With r²SCAN, we obtain for the V_N–F complex in NbN (niobium mononitride) (space group P-6m2) (F next to 6 Nb and 8 N) a minimum F-Nb distance of 2.32 Å, a minimum F-N distance of 2.90 Å and a d(F–V_N) with the vacancy at the nearest ideal N site of 0.00 Å.